Relaxed structures from a DFT study of P on As's site at the Ga core of the 30° Shockley partial in GaAs (F-43m)

They can include metastable forms and reference structures, such as a clean host or a free molecule. Learned potentials proposed many of the starting structures, and made any amorphous part.

The defect in the dipole's cell (As287Ga288P), relaxed in r2SCAN:
576
Lattice="21.4436 -19.6645 0.9696 20.3312 19.6645 -0.8532 0 0 16.0337" pbc="T T T"
As 12.494 9.409 -0.361
Ga 28.724 10.221 -0.287
As 17.197 6.134 -0.184
As 24.153 6.121 -0.153
Ga 19.518 6.941 -0.151
Ga 26.459 6.935 -0.208
As 19.49 9.395 -0.164
As 26.427 9.386 -0.21
Ga 14.829 10.218 -0.234
Ga 21.806 10.206 -0.158
As 14.855 12.679 -0.207
Ga 24.115 13.476 -0.15
As 21.916 2.851 -0.072
Ga 17.263 3.683 -0.118
Ga 24.221 3.669 -0.099
As 21.806 12.661 -0.122
Ga 17.187 13.489 -0.132
As 24.137 15.931 -0.075
Ga 22.027 0.398 0.045
As 17.251 15.944 -0.046
Ga 19.581 16.778 -0.019
As 12.97 -0.456 0.142
Ga 15.215 0.414 0.053
Ga 26.863 -2.857 0.236
Ga 12.988 -2.918 0.287
As 29.295 -6.934 0.401
As 31.645 -3.583 0.395
Ga 10.73 -6.306 0.469
Ga 31.623 -6.065 0.494
As 10.758 -3.897 0.476
As 8.393 -7.009 0.596
Ga 6.1 -2.902 0.72
Ga 34.001 -2.808 0.863
As 6.139 -0.427 0.86
Ga 3.901 0.443 0.967
As 41.223 -0.423 1.1
Ga 38.932 0.412 1.161
As 4.218 2.885 1.204
As 34.165 -0.368 1.282
Ga 6.579 3.688 1.267
As 6.635 6.145 1.369
Ga 34.486 3.744 1.505
As 34.525 6.187 1.533
As 32.188 2.989 1.648
Ga 8.981 6.932 1.556
Ga 11.328 10.256 1.617
As 11.427 2.81 1.683
As 13.69 6.132 1.721
Ga 29.914 6.982 1.662
As 29.895 9.425 1.688
As 9.583 -0.622 1.764
Ga 13.744 3.676 1.798
Ga 27.694 3.677 1.84
As 27.625 6.132 1.786
Ga 16.018 6.947 1.805
As 16.001 9.404 1.784
As 22.962 9.388 1.842
Ga 18.327 10.214 1.838
Ga 25.272 10.2 1.803
As 25.264 12.652 1.835
As 18.435 2.857 1.91
As 25.393 2.855 1.905
Ga 20.748 3.67 1.92
As 20.681 6.123 1.861
Ga 22.994 6.935 1.852
As 18.34 12.67 1.875
Ga 20.66 13.487 1.893
As 23.221 -0.42 2.048
As 30.043 -0.409 1.953
Ga 25.521 0.403 2.009
As 20.709 15.943 1.977
Ga 23.025 16.774 1.958
As 16.279 -0.415 2.113
Ga 11.766 0.396 2.075
Ga 18.577 0.408 2.069
As 18.719 -16.788 2.203
Ga 21.033 -15.958 2.173
As 21.044 -3.685 2.19
Ga 16.41 -2.868 2.216
Ga 23.357 -2.871 2.191
As 21.103 -13.503 2.25
Ga 16.495 -12.67 2.312
Ga 23.423 -12.684 2.261
As 16.501 -10.22 2.334
As 23.448 -10.228 2.289
Ga 18.81 -9.406 2.29
Ga 25.773 -9.414 2.332
As 18.789 -6.953 2.273
As 25.767 -6.957 2.306
Ga 21.101 -6.138 2.257
As 14.117 -3.705 2.307
As 28.053 -3.679 2.284
Ga 30.373 -2.821 2.321
Ga 14.156 -6.159 2.351
Ga 28.093 -6.134 2.378
Ga 9.557 -3.011 2.408
Ga 32.171 0.655 2.372
As 30.449 -10.257 2.483
Ga 11.877 -9.443 2.465
As 11.862 -7 2.495
As 32.793 -6.933 2.535
Ga 7.235 -6.203 2.615
As 7.251 -3.758 2.67
Ga 7.493 0.414 2.747
Ga 35.135 -6.149 2.758
As 35.191 -3.692 2.845
Ga 37.546 -2.89 2.938
As 2.831 -0.425 2.976
Ga 0.546 0.42 3.037
As 37.79 -0.436 3.148
Ga 35.507 0.365 3.247
As 7.794 2.828 3.26
As 35.614 2.855 3.46
Ga 10.169 3.588 3.608
As 10.163 6.073 3.594
Ga 33.38 6.988 3.558
As 12.494 9.407 3.649
Ga 31.085 3.842 3.672
As 31.052 6.257 3.674
Ga 12.492 6.933 3.699
Ga 28.74 10.217 3.713
As 14.928 2.855 3.845
As 28.844 2.858 3.838
As 17.191 6.127 3.826
Ga 26.468 6.945 3.797
As 19.491 9.394 3.844
As 26.434 9.396 3.795
Ga 14.827 10.222 3.777
As 14.846 12.684 3.807
As 21.923 2.853 3.932
Ga 17.255 3.672 3.895
Ga 24.228 3.669 3.905
As 24.162 6.123 3.852
Ga 19.514 6.938 3.858
Ga 21.809 10.209 3.851
As 21.817 12.666 3.885
Ga 17.179 13.489 3.882
Ga 24.131 13.486 3.857
As 24.181 15.945 3.93
Ga 22.064 0.402 4.043
Ga 28.915 0.378 3.979
As 17.233 15.944 3.976
Ga 19.561 16.775 3.996
As 19.769 -0.417 4.064
As 26.629 -0.423 4.057
Ga 15.058 0.41 4.087
As 22.178 -16.782 4.171
Ga 17.575 -15.964 4.23
Ga 24.508 -15.952 4.183
As 17.579 -3.69 4.217
As 24.531 -3.692 4.22
Ga 19.88 -2.869 4.185
As 12.733 -0.436 4.198
As 17.638 -13.505 4.298
As 24.582 -13.497 4.268
Ga 19.947 -12.684 4.263
Ga 26.914 -12.684 4.332
As 19.964 -10.227 4.291
Ga 22.281 -9.411 4.289
As 15.328 -6.964 4.34
As 22.265 -6.956 4.271
Ga 17.632 -6.142 4.279
Ga 24.586 -6.145 4.295
Ga 12.941 -2.885 4.299
Ga 26.849 -2.867 4.253
As 13.05 -10.242 4.436
As 26.949 -10.223 4.351
Ga 15.349 -9.412 4.35
As 29.298 -6.933 4.408
As 31.659 -3.583 4.399
Ga 29.284 -9.406 4.46
Ga 10.672 -6.144 4.486
Ga 31.629 -6.065 4.5
As 10.638 -3.663 4.5
As 8.386 -6.998 4.601
Ga 6.169 -2.903 4.723
As 6.415 -0.439 4.818
Ga 34.039 -2.844 4.855
Ga 4.088 0.416 4.939
Ga 32.257 0.651 4.857
As 41.151 -0.425 5.13
Ga 38.863 0.415 5.205
As 4.245 2.874 5.202
As 34.378 -0.431 5.277
Ga 6.593 3.678 5.26
As 6.645 6.139 5.365
Ga 34.509 3.753 5.484
As 34.534 6.193 5.542
As 32.226 2.977 5.631
Ga 8.986 6.931 5.558
Ga 11.328 10.258 5.625
As 11.385 2.786 5.714
As 13.677 6.115 5.734
Ga 29.905 7.002 5.705
As 29.891 9.439 5.711
Ga 13.724 3.651 5.815
Ga 27.675 3.681 5.826
As 27.619 6.136 5.797
Ga 16.01 6.937 5.814
As 15.998 9.396 5.791
As 22.962 9.385 5.85
Ga 18.325 10.208 5.845
Ga 25.272 10.194 5.812
As 25.259 12.645 5.849
As 30.246 -0.351 5.948
As 18.443 2.858 5.916
As 25.379 2.854 5.918
Ga 20.756 3.67 5.926
As 20.684 6.122 5.868
Ga 22.997 6.933 5.857
As 18.343 12.664 5.879
Ga 20.663 13.486 5.897
Ga 18.596 0.408 6.041
Ga 25.487 0.401 6.049
As 20.717 15.942 5.975
Ga 23.032 16.78 5.952
As 16.304 -0.42 6.06
As 23.196 -0.423 6.076
As 18.713 -16.787 6.221
Ga 21.028 -15.956 6.188
As 21.041 -3.687 6.205
Ga 16.412 -2.873 6.21
Ga 23.352 -2.873 6.204
As 21.099 -13.5 6.261
Ga 16.503 -12.666 6.318
Ga 23.419 -12.676 6.271
As 16.504 -10.217 6.347
As 23.449 -10.221 6.297
Ga 18.811 -9.404 6.302
Ga 25.776 -9.406 6.343
As 18.788 -6.952 6.288
As 25.775 -6.948 6.314
Ga 14.162 -6.162 6.345
Ga 21.099 -6.139 6.269
As 14.12 -3.709 6.285
As 28.076 -3.659 6.289
Ga 30.402 -2.783 6.319
Ga 11.626 0.385 6.272
Ga 11.878 -9.445 6.44
As 11.866 -7.004 6.436
Ga 28.104 -6.12 6.384
As 30.45 -10.257 6.49
As 32.789 -6.931 6.546
Ga 7.23 -6.218 6.633
Ga 9.524 -3.01 6.625
As 7.226 -3.777 6.715
Ga 35.129 -6.145 6.778
As 35.173 -3.686 6.881
As 2.869 -0.417 6.915
Ga 7.35 0.435 6.947
Ga 37.525 -2.877 6.96
Ga 0.579 0.421 6.993
As 37.702 -0.417 7.205
As 9.516 -0.615 7.255
Ga 35.406 0.445 7.339
As 7.757 2.854 7.288
As 35.597 2.902 7.481
Ga 10.147 3.606 7.631
As 10.154 6.085 7.605
Ga 33.373 6.994 7.566
Ga 31.087 3.732 7.674
As 31.071 6.182 7.675
Ga 12.489 6.936 7.708
As 12.494 9.409 7.657
Ga 28.726 10.218 7.73
As 28.817 2.884 7.838
As 17.197 6.133 7.833
Ga 26.461 6.933 7.811
As 26.428 9.385 7.807
Ga 14.829 10.218 7.784
As 14.854 12.679 7.813
Ga 29.007 0.44 7.916
As 14.95 2.853 7.851
As 21.919 2.851 7.946
Ga 17.264 3.683 7.898
Ga 24.226 3.668 7.92
As 24.154 6.12 7.864
Ga 19.518 6.941 7.865
As 19.49 9.394 7.853
Ga 21.807 10.206 7.858
As 21.806 12.661 7.894
Ga 17.187 13.489 7.886
Ga 24.116 13.476 7.866
As 24.138 15.931 7.941
As 26.705 -0.41 8.035
As 17.25 15.944 7.972
Ga 19.581 16.778 7.998
As 19.726 -0.415 8.082
Ga 15.215 0.414 8.07
Ga 22.029 0.399 8.063
As 22.187 -16.783 8.174
Ga 17.575 -15.959 8.247
Ga 24.517 -15.955 8.183
As 17.562 -3.685 8.228
As 24.542 -3.684 8.226
Ga 19.867 -2.867 8.195
As 12.97 -0.456 8.158
As 17.637 -13.501 8.31
As 24.585 -13.5 8.268
Ga 19.947 -12.682 8.275
Ga 26.92 -12.694 8.334
As 19.968 -10.226 8.301
Ga 22.284 -9.408 8.299
As 22.272 -6.953 8.279
Ga 17.62 -6.139 8.29
Ga 24.593 -6.139 8.302
Ga 12.988 -2.918 8.304
Ga 26.862 -2.858 8.254
As 13.029 -10.22 8.446
As 26.95 -10.23 8.357
Ga 15.338 -9.411 8.36
As 15.313 -6.959 8.352
As 29.294 -6.935 8.418
As 31.642 -3.584 8.412
Ga 29.283 -9.409 8.467
Ga 10.731 -6.307 8.486
Ga 31.623 -6.065 8.512
As 10.758 -3.897 8.493
As 8.394 -7.012 8.613
Ga 6.101 -2.903 8.736
Ga 33.998 -2.803 8.88
As 6.14 -0.428 8.876
Ga 3.901 0.442 8.984
As 41.221 -0.423 9.117
Ga 38.93 0.412 9.18
As 4.218 2.885 9.221
As 34.156 -0.361 9.303
Ga 6.58 3.688 9.284
As 6.635 6.146 9.386
Ga 34.488 3.748 9.522
As 34.526 6.191 9.552
Ga 8.981 6.932 9.573
Ga 11.328 10.257 9.634
As 11.428 2.81 9.699
As 32.188 3.005 9.698
As 13.69 6.132 9.738
Ga 29.913 6.986 9.692
As 29.894 9.428 9.712
As 9.583 -0.622 9.781
Ga 13.744 3.676 9.814
As 27.625 6.132 9.807
Ga 16.018 6.947 9.822
As 16.001 9.403 9.802
Ga 25.273 10.2 9.82
As 18.435 2.857 9.927
As 25.393 2.855 9.929
Ga 20.748 3.67 9.936
Ga 27.693 3.677 9.871
As 20.682 6.123 9.878
Ga 22.995 6.935 9.869
As 22.963 9.388 9.859
Ga 18.327 10.214 9.855
As 18.34 12.67 9.892
As 25.264 12.651 9.851
Ga 20.66 13.487 9.91
As 30.049 -0.405 9.979
Ga 25.525 0.402 10.027
As 20.71 15.943 9.994
Ga 23.025 16.774 9.975
As 16.279 -0.415 10.13
As 23.223 -0.42 10.065
Ga 11.766 0.396 10.092
Ga 18.577 0.408 10.086
As 18.72 -16.788 10.23
Ga 21.034 -15.958 10.195
As 21.045 -3.685 10.207
Ga 16.41 -2.868 10.233
Ga 23.358 -2.87 10.209
As 21.103 -13.503 10.268
Ga 16.496 -12.668 10.328
Ga 23.423 -12.684 10.278
As 23.448 -10.228 10.306
Ga 18.811 -9.405 10.307
Ga 25.773 -9.413 10.349
As 18.79 -6.952 10.29
As 25.767 -6.956 10.323
Ga 21.102 -6.138 10.274
As 14.117 -3.705 10.324
As 28.053 -3.677 10.301
Ga 30.374 -2.818 10.338
As 16.502 -10.219 10.351
Ga 14.156 -6.159 10.369
Ga 28.093 -6.133 10.395
Ga 9.557 -3.011 10.424
Ga 32.17 0.67 10.408
As 30.449 -10.256 10.501
Ga 11.877 -9.442 10.483
As 11.862 -6.999 10.512
As 32.793 -6.931 10.552
Ga 7.235 -6.203 10.631
As 7.252 -3.758 10.686
Ga 35.134 -6.144 10.776
Ga 7.494 0.414 10.763
As 35.187 -3.685 10.864
Ga 37.544 -2.888 10.955
As 2.832 -0.425 10.993
Ga 0.547 0.42 11.053
As 37.784 -0.435 11.166
Ga 35.502 0.37 11.266
As 7.795 2.828 11.276
As 35.598 2.857 11.487
Ga 10.169 3.588 11.625
As 10.163 6.073 11.611
Ga 33.378 6.99 11.578
Ga 31.11 3.834 11.745
As 31.054 6.251 11.702
Ga 12.493 6.933 11.716
As 12.494 9.408 11.666
Ga 28.738 10.221 11.734
As 17.191 6.126 11.843
Ga 26.467 6.946 11.817
As 26.433 9.397 11.814
Ga 14.827 10.223 11.793
As 14.847 12.685 11.823
As 14.928 2.855 11.862
As 21.921 2.853 11.95
As 28.857 2.861 11.866
Ga 17.255 3.672 11.911
Ga 24.224 3.67 11.925
As 24.161 6.124 11.87
Ga 19.514 6.939 11.875
As 19.491 9.394 11.861
Ga 21.809 10.209 11.867
As 21.817 12.666 11.901
Ga 17.179 13.489 11.899
Ga 24.131 13.486 11.873
As 24.181 15.945 11.947
Ga 28.917 0.382 12.002
As 17.233 15.945 11.991
Ga 19.561 16.775 12.012
As 19.768 -0.418 12.08
As 26.631 -0.421 12.076
Ga 15.058 0.411 12.104
Ga 22.063 0.402 12.059
As 22.181 -16.783 12.19
Ga 24.51 -15.952 12.201
As 17.578 -3.69 12.234
As 24.533 -3.691 12.237
Ga 19.88 -2.869 12.202
As 12.733 -0.435 12.215
Ga 17.564 -15.964 12.254
As 17.635 -13.506 12.315
As 24.582 -13.497 12.285
Ga 19.946 -12.684 12.281
Ga 26.915 -12.684 12.349
As 19.963 -10.228 12.309
Ga 22.28 -9.411 12.306
As 22.266 -6.956 12.288
Ga 17.631 -6.142 12.296
Ga 24.587 -6.144 12.312
Ga 12.941 -2.885 12.316
Ga 26.851 -2.865 12.271
As 26.95 -10.222 12.368
Ga 15.349 -9.413 12.368
As 15.328 -6.964 12.357
As 29.298 -6.931 12.425
As 31.658 -3.581 12.416
As 13.05 -10.24 12.454
Ga 29.284 -9.404 12.477
Ga 10.672 -6.143 12.503
Ga 31.629 -6.064 12.518
As 10.638 -3.663 12.517
As 8.385 -6.995 12.62
Ga 6.17 -2.903 12.739
As 6.415 -0.439 12.834
Ga 34.031 -2.831 12.873
Ga 32.255 0.722 12.898
Ga 4.089 0.416 12.955
As 41.151 -0.424 13.146
Ga 38.863 0.415 13.22
As 4.247 2.873 13.219
As 34.362 -0.413 13.297
Ga 6.595 3.678 13.277
As 6.646 6.139 13.382
Ga 34.448 3.734 13.505
P 32.228 2.988 13.632
As 34.523 6.179 13.56
Ga 8.986 6.932 13.575
Ga 11.328 10.259 13.642
As 11.385 2.787 13.731
Ga 29.906 7.005 13.726
As 29.89 9.441 13.73
Ga 13.724 3.651 13.832
Ga 27.673 3.68 13.845
As 13.677 6.115 13.751
As 27.62 6.137 13.814
Ga 16.01 6.937 13.83
As 15.998 9.396 13.807
Ga 25.27 10.196 13.83
As 18.441 2.857 13.933
As 25.377 2.854 13.936
Ga 20.752 3.67 13.943
As 20.683 6.123 13.885
Ga 22.996 6.934 13.874
As 22.961 9.386 13.867
Ga 18.326 10.208 13.862
As 25.258 12.646 13.866
As 18.343 12.665 13.896
Ga 20.663 13.486 13.913
As 30.254 -0.334 13.969
As 20.717 15.942 13.992
Ga 23.033 16.78 13.968
As 16.303 -0.421 14.077
As 23.193 -0.424 14.092
Ga 18.595 0.408 14.058
Ga 25.483 0.401 14.065
As 18.711 -16.787 14.238
Ga 21.027 -15.955 14.204
As 21.04 -3.688 14.222
Ga 16.412 -2.873 14.226
Ga 23.351 -2.874 14.221
As 21.099 -13.5 14.278
Ga 16.495 -12.677 14.335
Ga 23.419 -12.676 14.288
As 23.45 -10.22 14.314
Ga 18.807 -9.409 14.319
As 18.786 -6.956 14.304
As 25.778 -6.945 14.331
Ga 21.098 -6.141 14.286
As 14.12 -3.709 14.301
As 28.082 -3.651 14.306
Ga 30.41 -2.771 14.336
Ga 11.626 0.385 14.289
As 16.499 -10.225 14.364
Ga 25.777 -9.404 14.36
Ga 14.161 -6.162 14.362
Ga 28.108 -6.115 14.401
As 30.451 -10.257 14.507
Ga 11.877 -9.444 14.457
As 11.865 -7.003 14.453
As 32.79 -6.93 14.563
Ga 7.229 -6.216 14.65
Ga 9.523 -3.009 14.642
As 7.226 -3.775 14.732
Ga 35.129 -6.142 14.792
As 35.173 -3.682 14.893
As 2.87 -0.417 14.931
Ga 37.525 -2.877 14.975
Ga 0.58 0.421 15.009
Ga 7.35 0.435 14.964
As 37.705 -0.417 15.22
As 9.516 -0.615 15.272
As 7.757 2.854 15.305
Ga 35.409 0.443 15.354
As 35.58 2.901 15.489
Ga 10.148 3.606 15.648
Ga 31.124 3.701 15.625
As 10.154 6.085 15.622
Ga 33.37 6.993 15.581
As 31.076 6.162 15.682
Ga 12.489 6.936 15.725
As 28.836 2.885 15.844
Ga 28.999 0.441 15.929
As 14.949 2.853 15.869
As 19.725 -0.416 16.098
As 26.7 -0.409 16.051
As 22.189 -16.783 16.189
Ga 24.518 -15.955 16.199
As 17.561 -3.686 16.245
As 24.543 -3.684 16.242
Ga 19.866 -2.867 16.211
Ga 17.563 -15.959 16.257
As 17.634 -13.502 16.326
As 24.586 -13.499 16.285
Ga 19.946 -12.683 16.291
As 19.967 -10.227 16.317
Ga 22.283 -9.409 16.316
As 22.272 -6.954 16.295
Ga 17.619 -6.14 16.306
Ga 24.592 -6.139 16.318
Ga 26.92 -12.694 16.35
As 26.951 -10.229 16.374
Ga 15.337 -9.413 16.376
As 15.312 -6.961 16.368
As 13.028 -10.222 16.462
Ga 29.283 -9.409 16.483
